Calculated properties

| Formula | Case | Theory | Remark | Energy of the activated complex relative to the free gas and the bare glass [eV] |
|---|---|---|---|---|
| amorphous-phase TiO2 | reaction Ti-O + CH3OH → Ti-OCH3 + H-O of one molecule with one Ti-O bond, attack on Ti bonded to 5 O, cleaving one 1.93 Å bond to O that bridges 2 Ti at 155°, site chosen for low product energy | rev-vdW-DF2 on r2SCAN+rVV10 geometries | barely checked against measurements; a learned potential made the glass; other bonds change too; probably about 0.2 eV too low, to judge by coupled cluster on molecules; the search is unsure in glasses with a metal; the attacked bond doesn't fully break; includes a lasting rearrangement of the glass | 1.22 |
| amorphous In2O3 | reaction In-O + NH3 → In-NH2 + H-O of one molecule with one In-O bond, at one 2.24 Å bond picked as typical, with the attacked In bonded to 6 O, and the leaving O to 4 In at angles of 99°, 100° and 103° to the bond | r2SCAN+rVV10 | barely checked against measurements; a learned potential made the glass; other bonds change too; probably about 0.2 eV too low, to judge by coupled cluster on molecules; the search is unsure in glasses with a metal; the attacked bond doesn't fully break; includes a lasting rearrangement of the glass | 2.82 |